Calculations on Hf4GaBi (space group I422) with DFT-r2SCAN yield an E_f of -0.30 eV atom⁻¹.
Calculations on C24H28N4O14 (space group P1) with r2SCAN+rVV10 shifted to the HSE06 gap yield a calculated offset of the absorption onset above the band gap of 0.12 eV, a direct absorption onset at α = 10 μm⁻¹ of 4.49 eV, an α_direct at λ = 589 nm of 0.00 per μm and an ideal PCE at 0.5 μm absorber thickness (direct transitions only) of 3.8 %.
Calculations on 121Sb Mössbauer spectroscopy of 6H-A Ba3NiSb2O9 with DFT-r2SCAN yield a Sb isomer shift δ (vs. InSb) of 7.66 mm/s, an electric quadrupole interaction parameter eQV_zz for antimony of -0.58 mm/s, an antimony electric field gradient (V_zz) of 1.31 ×10²¹ V/m² and a η of the EFG at Sb of 0.17.
Calculations on ThAs (space group Fm-3m) with r2SCAN+rVV10 yield a single-crystal elastic constant C11 of 264 GPa, a single-crystal elastic constant C12 of 31.1 GPa and a single-crystal elastic constant C44 of 28.3 GPa.